Compound	System	Functional	Remark	Hf 4f7/2 binding energy shift relative to the substrate peak [eV]
hydroxyl-covered monoclinic HfO₂(1̄11) with OH densities of 2.3 nm⁻² (terminal) and 2.3 nm⁻² (bridging)	surface Hf atom (bonded to 6 O, and to N of the adsorbate; 1.5 Å below the adsorbate-free surface's top heavy atom) beside the adsorbed product of the step O-H* + O-Hf(NMe2)3* → (O)2Hf(NMe2)2* + HNMe2 (earlier: Hf(NMe2)4 binds at O-H and loses NMe2 as HNMe2), coverage 0.76 × 10¹⁴ cm⁻²	PBEsol ΔSCF on r2SCAN+rVV10 geometries	its lab check passed, but had no case like this; the product may have lower forms; less sure for a transition metal in a compound	-0.07